First-principles data

| Compound | System | Method | Remark | Defect-induced band shift relative to the Fermi level in cation plane 7 [eV] | Defect-induced band shift relative to the Fermi level in cation plane 8 [eV] |
|---|---|---|---|---|---|
| ferroelectric Pca2_1 Hf₀.₅Zr₀.₅O₂(001) film sandwiched between Ti-terminated TiN(111) electrodes under short-circuit conditions | 8 cation planes thick, ordered alloy, rock-salt TiN strained to fit the film, abrupt single-domain model, polarization counted from cubic fluorite, polarized from bottom to top, with one O vacancy between cation planes 5 and 6 from the bottom, on a site that is fourfold in the bulk, one per 79 Å², neutral cell, planes counted from the interface that the polarization points away from | r²SCAN+rVV10 | not checked against measurements; the film became distorted at an interface | -0.01 | -0.01 |
| shorted metal-ferroelectric-metal structure of Pca2_1 Hf₀.₅Zr₀.₅O₂(001) with Pt(110) as top and bottom electrodes | 8 cation planes thick, ordered alloy, fcc Pt strained to fit the film, abrupt single-domain model, polarization counted from cubic fluorite, polarized from bottom to top, with one O vacancy in the outermost layer at the bottom interface, one per 79 Å², neutral cell, planes counted from the interface that the polarization points away from | r²SCAN+rVV10 | not checked against measurements; the electrode is strained by up to 5.7%; an electrode reconstructed | 0.00 | 0.00 |